## RuPd<sub>3</sub>SiGe<sub>3</sub> (space group Pm, no. 6)
HSE results
theoretical band-gap energy: 0.00 eV

## D019 WIr3 (space group P63/mmc), (10-11) surface, 12.9 Å film
LDA results
remark: doubtful: it includes the strain energy of another functional's geometry
E<sub>surf</sub>: 4.21 J/m2

## (10-11) Pt<sub>3</sub>Ag<sub>2</sub> surface (space group R-3m, no. 166), film thickness 9.6 Å
rev-vdW-DF2 results
remark: doubtful: it includes the strain energy of another functional's geometry
E<sub>surf</sub>: 1.84 J/m2

## NbRhPtPd (space group I-4m2, no. 119), Ir<sub>Rh</sub> center, 11.1% Ir doping
r²SCAN results
remark: doubtful: differences from other cells or methods may come from unequal k-meshes, smearings or other settings
electronic density of states near the Fermi level (within about 0.4 eV): 0.636 states/eV per atom

## (11-20) ordered ZnS<sub>0.5</sub>Te<sub>0.5</sub> surface (space group R3m, no. 160), film thickness 8.1 Å
LDA results
remark: doubtful: it includes the strain energy of another functional's geometry
E<sub>surf</sub>: 0.36 J/m2

## Ca<sub>2</sub>SnS<sub>4</sub> (space group Ama2, no. 40), neutral Sn<sub>Ca</sub> center (8-fold site), 28 atoms per supercell
r²SCAN results
theoretical widest band gap in the vicinity of the Fermi level: 2.487 eV
theoretical energy separation between the highest filled and lowest empty states: 2.487 eV
measured: undoped Ca2SnS4 (orthorhombic): band gap 2.32 eV

## (11-20) VZrCN surface (space group R-3m, no. 166), film thickness 6.2 Å
HSE results
workfunction: 3.34 eV

## Mg<sub>2</sub>Zn<sub>3</sub>S<sub>2</sub>O<sub>3</sub> (space group P1, no. 1)
HSE results
average distance d<sub>avg</sub> from S to the 4 nearest atoms: 2.355 Å

## Cu<sub>4</sub>BiP<sub>10</sub> (space group R3m, no. 160), neutral Bi<sub>Cu</sub> center (3-fold site), 30 atoms per supercell
GGA-PBEsol results
electronic density of states near the Fermi level (within about 0.4 eV): 0.235 states/eV per atom

## (100) YAsO surface (space group Imm2, no. 44), film thickness 3.9 Å
HSE results
theoretical min. direct gap: 1.113 eV

## Li<sub>2</sub>CrF<sub>6</sub> (space group P4<sub>2</sub>/mnm, no. 136), neutral V<sub>F</sub> center (site 1 of 2), 36 atoms per supercell
r²SCAN results
net spin magnetic moment per cell: 9 μB
largest single-site spin moment (m<sub>max</sub>): 2.434 μB

## Ca2Ti3O8 (space group C2/m), Sc substituting for Ca, 1 in 8
GGA-PBEsol results
remark: doubtful
net spin magnetic moment per cell: 0.251 μB
largest single-site spin moment (m<sub>max</sub>): 0.020 μB